## Ga$_{3}$AlN$_{3}$P in Pm, As$_{\mathrm{N}}$ (site 1 of 3), 1-in-12 replacement
OFR2 results
remark: doubtful: it includes the strain energy of another functional's geometry
substitution energy: 2.3 eV